First-principles data

Crystal, Space group, Case, Theory, Result
BaSnS2(010) slab, P21/c, 6.2 Å film, DFT-r2SCAN, nearest-neighbor distance averaged over all atoms 2.678 Å; extent of the slab's atomic coordinates along the surface normal 3.079 Å; shortest interatomic contact 2.526 Å
MoGeSi(110) slab, I4mm, 11.6 Å film, DFT-PBE, nearest-neighbor distance averaged over all atoms 2.582 Å; extent of the slab's atomic coordinates along the surface normal 9.501 Å; shortest interatomic contact 2.510 Å
ferroelectric orthorhombic hafnia(100) slab, -, 10.4 Å film, DFT-PBEsol, nearest-neighbor distance averaged over all atoms 2.007 Å; extent of the slab's atomic coordinates along the surface normal 10.16 Å; shortest interatomic contact 1.965 Å
ordered AlP0.75As0.25(010) slab, Cm, 9.8 Å film, DFT-PBEsol, nearest-neighbor distance averaged over all atoms 2.355 Å; extent of the slab's atomic coordinates along the surface normal 8.437 Å; shortest interatomic contact 2.316 Å
zinc oxide(100) slab, P42/mnm, 11.1 Å film, DFT (LDA), nearest-neighbor distance averaged over all atoms 1.880 Å; extent of the slab's atomic coordinates along the surface normal 8.776 Å; shortest interatomic contact 1.826 Å
W2MoSi6(001) slab, Immm, 9.7 Å film, DFT-PBE, nearest-neighbor distance averaged over all atoms 2.572 Å; extent of the slab's atomic coordinates along the surface normal 7.976 Å; shortest interatomic contact 2.533 Å
Ga2TeSe, P-3m1, "sheet, 2 layers", PBE+D3(BJ), nearest-neighbor distance averaged over all atoms 2.513 Å; thickness d from the bottommost to the topmost atom 12.94 Å; average spacing between neighboring layers 7.918 Å
V2CO(11-20) slab, R-3m, 8.7 Å film, DFT (LDA), nearest-neighbor distance averaged over all atoms 1.957 Å; extent of the slab's atomic coordinates along the surface normal 7.548 Å; shortest interatomic contact 1.925 Å
ordered Ta0.2Nb0.8Ru(100) slab, C2/m, 13.2 Å film, DFT-r2SCAN, nearest-neighbor distance averaged over all atoms 2.597 Å; extent of the slab's atomic coordinates along the surface normal 11.73 Å; shortest interatomic contact 2.508 Å
CaMg2Sb2, -, "(0001) film, about 8 Å thick, with Cd for the outermost Mg", DFT-PBEsol, nearest-neighbor distance averaged over all atoms 2.844 Å; thickness d from the bottommost to the topmost atom 4.869 Å; distance from a substituted site to the nearest host atom in the film 2.736 Å
ZrTiInN(11-20) slab, P-6m2, 6.4 Å film, DFT-PBE, nearest-neighbor distance averaged over all atoms 2.283 Å; extent of the slab's atomic coordinates along the surface normal 4.865 Å; shortest interatomic contact 1.937 Å
Li3Bi, P63/mmc, "(10-11) surface, 11.2 Å film", DFT-PBE, nearest-neighbor distance averaged over all atoms 2.731 Å; extent of the slab's atomic coordinates along the surface normal 12.48 Å; shortest interatomic contact 2.655 Å